Simulation summary

At the PET-OMat-S (machine-learned potential) level, Sb_Bi (12-fold site) in Ba2GaBi5 [I4mm] (site fraction 1/20) shows a substitution energy of -0.03 eV.

At the SCAN level, neutral Ni_i in Ni2AuSn4 [R-3m] (supercell size: 28 atoms, reference: pure elements) (remark: doubtful: it includes the strain energy of another functional's geometry) shows a defect formation energy of 0.23 eV.

At the PET-MAD-S 1.6 (machine-learned potential) level, Pb2CdSTe2 [P-3m1] shows a lowest optical phonon at the zone centre (negative if imaginary) of 39.42 cm⁻¹.

At the PBEsol level, Pt [I4/mmm] shows a density of states within about 0.4 eV of the Fermi level of 1.488 states/eV per atom.

According to vdW-DF-cx, a (001)-oriented surface of Sc6Ru5Co [Immm] (t_film = 20.0 Å) has a work function of 3.86 eV.

According to PBEsol, Hf substituting for Sr in SrTa2O6 [Pnma] (1 in 4) (remark: doubtful: the cell isn't fully relaxed) has a net spin moment of the cell of 0.000 μB and a largest spin moment on one atom of 0.000 μB.

At the r2SCAN+SOC level, NaPdTl2F6 [I4/mmm] shows a density of states within about 0.2 eV of the Fermi level of 0.507 states/eV per atom.

At the LDA level, AsP3 [R3] shows an elastic constant C44 of 48.24 GPa, a Poisson's ratio (Hill average) of 0.302, a longitudinal speed of sound in a polycrystal of 4.620 km/s, a transverse speed of sound in a polycrystal of 2.461 km/s and an elastic Debye temperature of 305.8 K.

At the PBEsol level, RbNaLiAsCl6 [R3] shows an energy of formation of -1.46 eV per atom.

At the PET-MAD-S 1.6 (machine-learned potential) level, Mg3La3Cu3As5P [P31m] shows a shear modulus (Hill average) of 40.88 GPa, a Young's modulus (Hill average) of 102.0 GPa, a highest zone-centre vibration of the computed cell of 315.2 cm⁻¹, an energy of mixing from MgLaCuP2 and MgLaCuAs2 in the P3m1 structure of 4.331 meV/atom, a Poisson's ratio (Hill average) of 0.247 and a longitudinal speed of sound in a polycrystal of 4.723 km/s.

According to TM, Gd substituting for Sr in cubic SrTiO3 [Pm-3m] (1 in 8) (remark: doubtful) has a net spin moment of the cell of 6.815 μB and a largest spin moment on one atom of 6.702 μB.

According to HSE06, the (11-20) surface of GaAl2BP4 [P3m1] (3.7 Å film) has a calculated band gap of 2.07 eV.

According to r2SCAN, Ca5Pt2 [C2/c] has a volume of 29.0 Å³ per atom.

According to HSE06, a thin (11-20)-oriented layer of SrPtAs (approximately 11 Å thick, indexed in the ordered unit cell, with Na on the outermost Sr sites) has a work function of 4.34 eV.

At the r2SCAN level, a (100)-oriented surface of HfNbAg [P4/nmm] (t_film = 5.1 Å) shows a surface energy of 2.01 J/m².

According to N12, Bi3S4 [C2/m] has a density of states within about 0.4 eV of the Fermi level of 0.280 states/eV per atom.